First-principles data

| compound | case | method | remark | result |
|---|---|---|---|---|
| polar orthorhombic (Pca21) Hf0.5Zr0.5O2 with Al on 6.25% of the cation sites and compensating vacancies on 1.56% of the O sites | (111) film at 0% biaxial strain, one quasi-random Hf15Zr15Al2O63 cell | r²SCAN+rVV10 | - | Z*(Al), mean 3.36 e; Z*(Hf), mean 5.20 e; Z*(Zr), mean 5.28 e; Z*(O), mean -2.60 e |
| polar orthorhombic (Pca21) ZrO2 with Al on 6.25% of the cation sites and compensating vacancies on 1.56% of the O sites | (111) film at +2% biaxial strain, one quasi-random Zr30Al2O63 cell | r²SCAN+rVV10 | the polar phase is strongly distorted | Z*(Al), mean 3.37 e; Z*(Zr), mean 5.32 e; Z*(O), mean -2.64 e |
| wurtzite Al0.67Sc0.33N with As on 4.17% of the anion sites | stress-free, one quasi-random Al32Sc16N46As2 cell | r²SCAN+rVV10 | - | mean Z* of Al normal to the c axis 2.66 e; mean Z*∥(Al), parallel to c 2.70 e; mean Z* of Sc normal to the c axis 3.01 e; mean Z*∥(Sc), parallel to c 3.39 e; mean Z* of N normal to the c axis -2.82 e; mean Z*∥(N), parallel to c -2.93 e |
| wurtzite Al0.67Sc0.33N with Ga on 16.7% of the cation sites | (0001) film at -1% biaxial strain, one quasi-random Al24Sc16Ga8N48 cell | r²SCAN+rVV10 | - | mean Z* of Al normal to the c axis 2.64 e; mean Z*∥(Al), parallel to c 2.72 e; mean Z* of Sc normal to the c axis 3.02 e; mean Z*∥(Sc), parallel to c 3.23 e; mean Z* of Ga normal to the c axis 2.65 e; mean Z*∥(Ga), parallel to c 2.84 e |